Ge, Bi-H pair (Bi_{Ge}–H_{i}), at the measured lattice, charge 0, C3v symmetry, local vibrational mode: the 2nd highest of 2, a bend or wag of H across its bond to Ge, 2-fold degenerate by HSE06 (remark: the cell may be too small) => harmonic wavenumber (64-site cell, one k-point) 844 cm-1
α-cristobalite SiO2(101) surface with 4.9 single silanol groups per nm², band of the Hf-N stretch of N bonded to two C and Hf (mixed with the skeletal bend at N bonded to two C and Hf; rock of CH3 bonded to N; 2 modes per cell) at the reacting site after the step Ge-O-H* + Hf(NMe2)4 → Ge-O-Hf(NMe2)3* + HNMe2 (earlier: GeCl4 binds at O-H and loses Cl as HCl, then H2O replaces the grafted group's Cl with OH, releasing HCl (three times)), 1.6 nm² cell by PBEsol (remark: such values missed their lab check in r2SCAN+rVV10; the product may have lower forms) => harmonic wavenumber (intensity-weighted mean) 508 cm-1